* baddeleyite-type hafnium(IV) oxide, interstitial Ru atom (Ru$_{\mathrm{i}}$), charge +3, spin 1/2, about Ci symmetry, nucleus: Hf with 7 O at 2.03 to 2.22 Å, 3.0 Å from the atom with the most spin, mean of 2 alike: PBEsol on HSE06 geometries (remark: hardly checked against measurements for such a metal; the isotropic part lacks core polarization) isotropic hyperfine coupling constant of ¹⁷⁷Hf 10.4 MHz, b(¹⁷⁷Hf) in A∥ = a + 2b 0.59 MHz
* aniline adsorbed on W(110), with half a layer of O in threefold hollows (2×1), intact molecule, surface coverage 0.88 nm^-2: r2SCAN+rVV10 shortest N-W bond length between adsorbate and surface 2.36 Å, largest-magnitude change in C-N bond length on adsorption (signed) 0.053 Å, largest-magnitude change in N-H bond length on adsorption (signed) 0.012 Å
* bixbyite diindium trioxide, W-O pair (W$_{\mathrm{In}}$–O$_{\mathrm{i}}$), charge +1, on the In site with 6 O at 2.13 to 2.23 Å, atom: O with 1 W at 1.84 Å, 2 In at 2.20 to 2.32 Å and 2 O at 2.32 to 2.39 Å, part of the defect: r2SCAN ΔSCF (remark: such values missed their lab check) O 1s BE shift vs. pristine crystal 0.31 eV, initial-state contribution to the O 1s core-level shift relative to the perfect crystal 0.45 eV, core-hole screening component of the oxygen 1s XPS chemical shift vs. the defect-free crystal -0.14 eV
* atomic H adsorbed on Rh(211) precovered with 9.4 NH per nm², 1.07 nm² cell: optB88-vdW//rev-vdW-DF2 (remark: the same calculation in rev-vdW-DF2 missed its lab check on clean surfaces) E$_{f}$ [reference species: H$_{2}$(g)] -0.31 eV, change in adsorption energy relative to the clean surface (positive = weaker binding) 0.21 eV
* low-density amorphous InGaZnO$_{4}$ (4.75 g/cm³), Zn atom (bonded to 4 O at 1.89 to 2.21 Å), quenched structure 1, no defects: HSE06 on r2SCAN geometries (remark: such values missed their lab check; a learned potential made the glass; the sign means little, as η is near 1) ⁶⁷Zn quadrupole coupling C_Q (eQV_zz/h) 28.3 MHz
* dissociation of adsorbed CH$_{3}$OH into adsorbed CH$_{3}$O and an adsorbed H atom on Si-terminated PtSi(011) (axes b < a < c): optB88-vdW//rev-vdW-DF2 (remark: the same calculation in rev-vdW-DF2 missed its lab check) activation energy (E$_{a}$) relative to the adsorbed reactant state 0.31 eV, transition-state level on the energy profile, with the gas-phase reactant as zero -0.50 eV
* polar orthorhombic (Pca21) Hf0.5Zr0.5O2 with Cd on 9.38% of the cation sites and compensating vacancies on 4.69% of the O sites, stress-free, one quasi-random Zr15Hf14Cd3O61 cell, lowest unconstrained path found for polarization reversal in 32 formula units: HSE06 on r2SCAN+rVV10 geometries (remark: the polar phase is strongly distorted; a more distorted form of the stress-free polar phase is lower; the saddle is unconfirmed) calculated band-gap energy (at the transition state) 4.90 eV
* polar o-Hf$_{0.5}$Zr$_{0.5}$O$_{2}$ co-doped with cation-site Gd (3.12%) and anion-site F (1.56%), zero stress, single Zr$_{16}$Hf$_{15}$GdO$_{63}$F SQS, homogeneous polarization switching via the tetragonal phase: GGA-PBEsol (remark: not checked against measurements) ferroelectric switching barrier 56.3 meV per formula unit, energy of the switched state relative to the initial state, with the dopant sites unchanged 3.6 meV per formula unit, spontaneous polarisation along c, taken as half the switched charge 52.5 μC/cm²
* homogeneous gas-phase protolytic reaction between SiH$_{4}$ and HI producing SiH$_{3}$I and H$_{2}$: CCSD(T)//ωB97X-D3(BJ) enthalpy change from reactants to products at 298 K -61.8 kJ mol⁻¹
* clean molybdenum (110) surface, reaction MoO2Cl2 → MoOCl2* + O* at a full inhibitor layer of acetic acid (bound by AcOH → C2H3O* + O* + ½ H2; 3.9 per nm²), 1.54 nm² surface unit cell: r2SCAN+rVV10 (remark: its electronic state is in doubt) TS Mo···O distance, shorter reacting contact 2.09 Å, longer of the two Mo-O distances involved in the reaction at the transition state 3.12 Å
* scandium–thallium neutral-atom pair in isolation, lowest state found, referenced to the free atoms: scalar-relativistic MP2 (remark: not checked against measurements; lacks spin-orbit coupling, which matters here; less sure, as one determinant describes the pair poorly) two-body interaction energy at 2 Å separation 3.737 eV
* clean copper (111) surface, reaction [C2H3O2]* + Hf(MeCp)2Me(OMe) → Me* + [C2H3O2]Hf(MeCp)2(OMe)* (Hf(MeCp)2Me(OMe) = methoxo(methyl)bis(methylcyclopentadienyl)hafnium) at a full inhibitor layer of acetic acid (bound by AcOH → C2H3O2* + ½ H2; 6.7 per nm²), 1.48 nm² surface unit cell: r2SCAN+rVV10 (remark: an unconfirmed saddle) TS bond length of the reacting Hf–O pair 2.21 Å, TS bond length of the reacting Hf–C pair 2.53 Å, TS bond length of the reacting C–Cu pair 2.26 Å
* C (space group Fd-3m), Mn migration by the interstitial mechanism, path: the lowest for long-range travel, charge 0: GGA-PBEsol (remark: a change of spin could lower the barrier; the same calculation in r2SCAN missed its lab check) volume of migration, defined as +∂E$_{m}$/∂p 1.3 Å3, strain derivative of the migration barrier for biaxial strain in the (001) plane (tensile positive) -63 meV/%, min. dE_m/dε over orientations (uniaxial stress ∥ [110], tensile ε > 0) -197 meV/%, largest (most positive) strain coefficient of the migration energy among orientations, under uniaxial tension along [110] 134 meV/%
* gallium zinc oxide (amorphous, 1 Ga per 1 Zn), Ga atom (bonded to 4 O; 3.60 Å from the defect) at an O vacancy holding two H (charge +2; as one H on metal and a hydroxyl; the missing O was bonded to 2 Ga and 1 Zn; nearest metals Ga at 1.7 Å, Ga at 2.1 Å, Zn at 2.2 Å, Zn at 3.3 Å and Zn at 3.5 Å): LAK on r2SCAN geometries (remark: such values missed their lab check; a learned potential made the glass) ⁷¹Ga quadrupolar coupling constant C_Q 12.6 MHz
* amorphous phase of In-Ga-Zn-O with 5:1:6 cation stoichiometry, O atom (bonded to 3 In and 1 Zn at 2.14 to 2.25 Å), quenched structure 2, no defects: HSE06 on r2SCAN geometries (remark: such values missed their lab check; a learned potential made the glass; the sign means little, as η is near 1) ¹⁷O quadrupole coupling constant (C_Q) -1.86 MHz
* the aqueous cleavage of the Ge-Si bond of GeH2(SiH3)-SiH3 (a cluster model of SiGe) by HF with H3O⁺, 3 further explicit waters, etchant at 1 mol/L, its parts already together, direct path with no adduct: r2SCAN-D4/SMD//B3LYP-D4 (remark: this method missed its lab check; ωB97M-V's barriers for Ge and SiGe are far above those from measured etch rates) Gibbs free energy barrier at 25 °C (largest rise from the reactants or any preceding minimum) 244.3 kJ mol⁻¹, log₁₀(k$_{TST}$/s⁻¹) per bond (25 °C, [preassociated etchant] = 1 M) -30.0